DFT results

Compound & Space group & System & Method & Remark & Result & measured \\
\hline
Sc7Pd2Te2 & Imm2 & - & r2SCAN meta-GGA & - & K_0 78 GPa & - \\
Y6Fe2In & Immm & - & r2SCAN meta-GGA & the magnetic order is undecided & magnetization M 0.23 μB per atom & - \\
ZrWAl6 & C2/m & - & r2SCAN meta-GGA & - & average surface energy of the equilibrium crystal shape 1.613 J/m2; flatness of the equilibrium crystal habit 1.02; crystal elongation from the Wulff construction 1.08; Wulff crystal sphericity 0.91; formation energy ΔE_f for a 5 nm crystallite -0.125 eV/atom & - \\
NaV3O8 & P2_1/m & - & HSE06 hybrid DFT & - & calculated E_g 2.99 eV & - \\
DyMn2Si2 & I4/mmm & (116) facet & r2SCAN meta-GGA & - & surface energy per unit area 1.74 J/m2 & - \\
MgGaF5 & P-1 & - & r2SCAN meta-GGA & - & K_0 81 GPa & - \\
SrGaP & Pnma & (101) facet & r2SCAN meta-GGA & - & surface energy per unit area 0.10 J/m2 & - \\
ScIn & P4/mmm & - & r²SCAN+rVV10 & - & density ρ 6.03 g/cm³; cohesive energy E_c 4.00 eV/atom; electronic density of states at the Fermi level N(E_F) 0.533 per eV per atom & - \\
ZrCoZn & Cmcm & (010) facet, slab: large & r2SCAN meta-GGA & - & r2SCAN-calculated hydrogen adsorption energy ΔE_H -0.59 eV & - \\
Ba5Bi3 & P6_3/mcm & - & r2SCAN meta-GGA & - & E_form -1.15 eV/atom & - \\
rock-salt InN & Fm-3m & (100) facet & r²SCAN+rVV10 & - & electron affinity E_ea calculated with a semilocal XC functional 3.96 eV; ionisation energy I at the semilocal level 4.43 eV & InN (P63mc): electron affinity = 5.8 eV \\
Mg4Mo2O9 & P-3c1 & - & r²SCAN+rVV10 & - & K_0 169 GPa & - \\
Ca4Ag3In & R-3m & - & r2SCAN meta-GGA & - & E_form -0.36 eV/atom & - \\
BaSrInNbO6 & F-43m & - & HSE06 hybrid DFT & - & atomic volume 13.9 Å^3/atom & - \\
BaPt2 & Fd-3m & - & r²SCAN+rVV10 & - & K_0 123 GPa & - \\
YZr2N3 & I4/mmm & isolated Cr solute atom & DFT (PBEsol) & - & Cr solution enthalpy 0.55 eV; heat of solution of chromium at its solubility limit 0.97 eV; Cr-induced volume change per dopant atom -10.6 Å3 & - \\